Simulation summary

perovskite CaOsO$_3$ by r2SCAN → mean Ca Bader volume 11.0 Å^3, mean Os Bader volume 11.8 Å^3, mean O Bader volume 11.6 Å^3
CuPt2Te4 (space group Cmmm) by r2SCAN+rVV10 → interband imaginary permittivity ε″ at 3 eV 9.4, interband imaginary permittivity ε″ at 5 eV 11